compound & symmetry & system & method & V–N nearest-neighbour bond length for charge +2 [Å] & distance of the V atom from the lattice site, charge +2 [Å] & V–N nearest-neighbour bond length for charge +1 [Å] & distance of the V atom from the lattice site, charge +1 [Å] & V–N nearest-neighbour bond length for charge 0 [Å] & distance of the V atom from the lattice site, charge 0 [Å] \\
\hline
InAl$_{7}$N$_{8}$ & Cm & vanadium dopant on an Al site, ordered compound, not a random alloy, Wyckoff site 4b, 4 × N at d$_{avg}$ = 1.90 Å & DFT (r2SCAN) & 1.81 & 0.02 & 1.89 & 0.04 & 1.98 & 0.06 \\